DFT results

According to r2SCAN+rVV10, the reaction S-S + HF → S-F + H-S of one molecule with one S-S bond in amorphous GeS2 (at one 2.05 Å bond picked as typical, with the attacked S bonded to 1 S and 1 Ge, and the leaving S to 2 S at an angle of 107° to the bond, with the molecule beside it, before it reacts) (remark: a learned potential made the glass) has a Bader effective charge of the S being attacked of -0.34 e, a Bader effective charge of the departing S atom of 0.02 e, a Bader charge on the F atom of the molecule of -0.80 e and a transferred-H Bader charge of 0.73 e.